First-principles data

When RhHfGe (P-62m) (under biaxial strain of -3% in the (0001) plane, other dimensions fixed) is calculated with SCAN, the density of states within about 0.2 eV of the Fermi energy is 0.500 states/eV per atom.